PET-OMat-S (machine-learned potential) run on ZnLa2Mg [P4/mmm], Hf-on-La substitution (Hf_{La}), 1 in 16 finished: substitution energy E_sub = 1.20 eV
r²SCAN run on 2H-Ge, substitutional Cl (Cl_{Ge}), 1 in 36 finished: substitution energy E_sub = 1.80 eV